compound  space group  case  functional  remark  result
ZnIn2SiO6  R-3  -  DD-RSH-CAM  -  calculated maximum gap around the Fermi energy 4.480 eV; calculated occupied-unoccupied gap 4.480 eV
Ti2NbIn (001) surface  Cmcm  9.4-Å-thick slab  HSE12s  -  density of electronic states g(E) within roughly 0.2 eV on either side of the Fermi level 0.961 states/eV per atom
Pb2HgO2Cl2  C2/m  (110) surface, 7.3 Å film  HSE03  -  calculated energy band gap 3.82 eV
ordered PbS0.75Se0.25 (010) surface  P2_1/m  4.2-Å-thick slab  HSE06  -  calculated direct band gap 2.513 eV
Na3BrI2  I4/mmm  -  r²SCAN+D3(BJ)  -  me* 0.31 m_0
MgRhCu2  P4/mmm  neutral antisite copper on the rhodium sublattice, 32-atom supercell, referenced to the pure elements  r2SCAN  -  defect formation enthalpy ΔHf 0.31 eV
ordered In0.375Ga0.5Al0.125N  R3m  mercury incorporated on the indium sublattice (site 2 of 3), substituted fraction x = 1/9  HSE06  -  calculated occupied-unoccupied gap 0.000 eV
bismuth(III) fluoride (BiF3)  P-3c1  (0001) surface, 7.2-Å-thick slab  PBEsol  -  surface energy γ 0.34 J m-2
GeSiC  I-4m2  P substituting for Si, 1 in 10  SCAN+rVV10  -  density of electronic states g(E) within roughly 0.4 eV on either side of the Fermi level 0.114 states/eV per atom
RhNi4CuAl6  Amm2  neutral H interstitial, 24-atom cell  r²SCAN+rVV10  -  density of electronic states g(E) within roughly 0.4 eV on either side of the Fermi level 0.340 states/eV per atom
ordered Cs0.2Rb0.8Br (110) surface  I4/mmm  10.4-Å-thick slab  HSE06  -  E_vac − E_VBM 6.49 eV
ordered Ga0.125Al0.875As0.5Sb0.5  R3  neutral aluminum vacancy defect (site 2 of 3), supercell size: 32 atoms  HSE06  -  calculated maximum gap around the Fermi energy 0.595 eV; calculated occupied-unoccupied gap 0.000 eV
ordered In0.5GaAl0.5O3 (001) surface  C2/c  10.4-Å-thick slab  HISS  -  calculated energy band gap 4.17 eV
In5Al3As8  R3m  S substituting for As (site 3 of 8), 1 in 24  SevenNet-0 (machine-learned potential)  -  substitution energy E_sub -0.22 eV
Ni2InTaO6  R3  selenium incorporated on the oxygen sublattice (site 1 of 2), substituted fraction x = 1/24  LDA+U  -  net magnetic moment of the simulation cell (spin only) 0.000 μB; maximum atom-resolved spin moment 1.742 μB
Zr3Pt2PdZn3 (10-10) surface  P-62m  18.6-Å-thick slab  HSE06  -  calculated energy band gap 0.00 eV
body-centered cubic molybdenum  -  substitutional rhodium impurity, substituted fraction x = 1/32  PBEsol  -  substitution energy E_sub 0.47 eV
TiTaCu (100) surface  P4/nmm  6.4-Å-thick slab  HSEsol  -  calculated energy band gap 0.00 eV
VPdTe4  Cm  two-dimensional structure, 1-layer  HSE03  -  maximum atom-resolved spin moment 1.637 μB
Te2Se  R3m  sheet, 2 layers  r²SCAN+D3(BJ)  -  directional harmonic mean hole mass ⟨1/mh*⟩⁻¹ 0.736 m_0
tetragonal tungsten monoboride (100) surface  -  6.2-Å-thick slab  r²SCAN+SOC  -  density of electronic states g(E) within roughly 0.2 eV on either side of the Fermi level 0.493 states/eV per atom
Ruddlesden–Popper Sr3Ti2O7  I4/mmm  hafnium incorporated on the strontium sublattice (9-fold site), with 16.7% hafnium  r2SCAN  doubtful: the moment doesn't fit the electron count, so bands are partly filled on this k-mesh  net magnetic moment of the simulation cell (spin only) 1.875 μB; maximum atom-resolved spin moment 0.491 μB
Rh2In9 (001) surface  P2_1/c  4.8-Å-thick slab  HSE06  -  calculated energy band gap 0.00 eV
ZrTi4Ir (100) surface  C2/m  8.1-Å-thick slab  HSE03  doubtful: it includes the strain energy of another functional's geometry  surface energy γ 2.40 J m-2
In4Al3As6Sb  Cm  lead incorporated on the indium sublattice (site 1 of 4), substituted fraction x = 1/12  optB88-vdW  doubtful: it includes the strain energy of another functional's geometry  substitution energy E_sub 1.22 eV
InAl8 (100) surface  I4/mmm  13.2-Å-thick slab  MS1  -  density of electronic states g(E) within roughly 0.2 eV on either side of the Fermi level 0.389 states/eV per atom
Ti2TaNi2Al5 (100) surface  P4/mbm  8.6-Å-thick slab  HSE06  doubtful: it includes the strain energy of another functional's geometry  surface energy γ 1.61 J m-2
Ba2Cu3O4Br2  Fmmm  -  HSE06  -  maximum atom-resolved spin moment 0.762 μB
Ba2SH2  P-3m1  -  PET-MAD-S 1.6 (machine-learned potential)  -  bulk modulus K 36 GPa
marcasite ferrous disulfide  Pnnm  -  PBEsol  -  calculated direct band gap 1.234 eV
ordered CdSe0.4Te0.6 (100) surface  Imm2  6.7-Å-thick slab  HSE06  -  mean nearest-neighbour distance 2.674 Å; film thickness (nucleus to nucleus) 4.984 Å; shortest interatomic distance 2.591 Å
Ti3Rh2In3  P-62m  niobium incorporated on the titanium sublattice, substituted fraction x = 1/9  vdW-DF-cx  -  density of electronic states g(E) within roughly 0.4 eV on either side of the Fermi level 0.689 states/eV per atom